DFT results

formula & symmetry & functional & remark & relative permittivity ε$_{r}$ (electronic contribution, averaged over directions) & polarization-averaged long-wavelength refractive index \\
\hline
Ba3 O2 S4 Sr3 & Cm, #8 & PBEsol & - & 4.848 & 2.202 \\
Ag1 Hg1 Na1 Si1 Te4 & I$\bar{4}$, #82 & PBEsol & doubtful & 10.05 & 3.171 \\